[PBE+D3(BJ)] Ta₂SSe₃ (space group R3m): lattice constant a = 6.788 Å, cell length c = 18.57 Å, volumetric mass density = 8.485 g/cm^3, ⟨d_NN⟩ = 2.533 Å, average layer-to-layer distance = 6.189 Å
[DFT-PBEsol] vacancy-ordered double perovskite Cs₂PtCl₆: lattice constant a = 10.20 Å, volumetric mass density = 4.221 g/cm^3, ⟨d_NN⟩ = 2.609 Å, mean Cs–neighbor distance (12 nearest neighbors) = 3.612 Å; vs measured: a = 10.19 Å (cubic, powder X-ray diffraction), density = 4.197 g/cm³